First-principles data

a-Si3N4 slab terminated by NH2 (4.3 nm⁻²) and NH (4.3 nm⁻²), (cyclopentadienyl)tris(dimethylamido)hafnium adsorbed on a full inhibitor layer of CF3COOH (bound by CF3COOH + NH2* → C2O2F3* + NH3; 3.4 per nm²), 1.16 nm² cell
functional: rev-vdW-DF2//r2SCAN+rVV10
remark: not checked against measurements; one patch of a glass that a learned potential made; the slab has a lower form
molecular adsorption energy (negative if bound): -0.58 eV

bare W(110), tricarbonyl(cycloheptatriene)molybdenum adsorbed on a full inhibitor layer of (dimethylamino)trimethylsilane (bound by SiMe3(NMe2) → SiC5H14N* + ½ H2; 2.0 per nm²), 1.48 nm² cell
functional: r2SCAN+rVV10
remark: not checked against measurements
molecular adsorption energy (negative if bound): -0.64 eV

clean Pt(111) surface, HfCl4 adsorbed on a full inhibitor layer of acetic acid (bound by AcOH → C2H3O2* + ½ H2; 7.2 per nm²), less one molecule per cell,, 1.67 nm² cell
functional: rev-vdW-DF2//r2SCAN+rVV10
remark: not checked against measurements
molecular adsorption energy (negative if bound): -0.75 eV

a-SiO2 with a surface OH coverage of 4.1 per nm², methanesulfonic acid adsorbed, 1.45 nm² cell
functional: r2SCAN+rVV10
remark: not checked against measurements; one patch of a glass that a learned potential made; the slab has a lower form
molecular adsorption energy (negative if bound): -1.24 eV

a-Ta2O5 with a surface OH coverage of 4.7 per nm², dichlorobis(cyclopentadienyl)hafnium adsorbed, 1.27 nm² cell
functional: HSE06-D3(BJ)//r2SCAN+rVV10
remark: not checked against measurements; one patch of a glass that a learned potential made; the slab has a lower form
molecular adsorption energy (negative if bound): -1.75 eV

(2×1)-reconstructed Si0.5Ge0.5(100) with each dimer atom capped by one Cl, methylsilane adsorbed, 1.22 nm² cell
functional: ωB97M-V//r2SCAN+rVV10
remark: not checked against measurements; one random arrangement of the alloy
molecular adsorption energy (negative if bound): -0.22 eV

clean Ru(0001) surface, H2 adsorbed on a full inhibitor layer of aniline (bound by aniline → C6H6N* + ½ H2; 1.9 per nm²), 1.57 nm² cell
functional: rev-vdW-DF2//r2SCAN+rVV10
remark: r2SCAN+rVV10 missed its lab check on layers' densities and losses
molecular adsorption energy (negative if bound): -0.40 eV

hydroxylated monoclinic ZrO2(-111) facet bearing 4.5 bridging OH groups per square nanometer, (cyclopentadienyl)tris(dimethylamido)hafnium adsorbed, 1.33 nm² cell
functional: HSE06-D3(BJ)//r2SCAN+rVV10
remark: not checked against measurements; a lower, reacted state exists; includes a rearrangement of the surface
molecular adsorption energy (negative if bound): -1.61 eV